Computed values

According to r2SCAN, monoclinic Ca$_{2}$CoSi$_{2}$ in C2/m has a formation enthalpy of -0.45 eV/atom.
At the r2SCAN level, orthorhombic SrMgIn$_{2}$ in Pnma shows a formation enthalpy of -0.45 eV/atom.
At the r2SCAN+rVV10 level, monoclinic Rb$_{2}$NpPuSe$_{4}$ in P2/m shows a formation enthalpy of -1.81 eV/atom.
At the r2SCAN+U level, CoScO3 in Pnma shows a formation enthalpy of -2.54 eV/atom.
According to r2SCAN, tetragonal Ti$_{5}$Al$_{11}$ in P4mm has a formation enthalpy of -0.45 eV/atom.
At the r2SCAN+rVV10 level, triclinic PuSe$_{2}$IBr in P$\bar{1}$ shows a formation enthalpy of -1.20 eV/atom.
At the r2SCAN level, rhombohedral Sc$_{3}$TaFe$_{8}$ in R3m shows a formation enthalpy of -0.16 eV/atom.
According to r2SCAN, orthorhombic Ti$_{3}$Pd$_{3}$Pt$_{2}$ in Pmmm has a formation enthalpy of -0.77 eV/atom.